Computed values

At the HSE06 on r2SCAN geometries level, an In atom (neighbours O at 2.05, 2.07, 2.11 and 2.12 Å; nearest metal Zn at 3.09 Å; 2.28 Å from the defect) at an O vacancy (charge +1; the missing O was bonded to 1 In, 1 Ga and 2 Zn; nearest metals Ga at 1.8 Å, Zn at 2.0 Å, In at 2.3 Å, Zn at 2.6 Å and Ga at 3.5 Å) in InGaZnO$_{4}$ in a low-density amorphous state at 5.53 g/cm³ (remark: not checked against measurements; a learned potential made the glass; this method's Ga and In couplings were 30 to 70% too small in two measured radicals; the isotropic part lacks core polarization; this form is never the stable one in HSE06) shows a Fermi contact term for ¹¹⁵In of 461 MHz, a smallest-magnitude principal value of the ¹¹⁵In hyperfine tensor of 446 MHz, a ¹¹⁵In hyperfine interaction along the principal axis of second-strongest coupling of 449 MHz and a principal value of A(¹¹⁵In) with the largest magnitude of 489 MHz.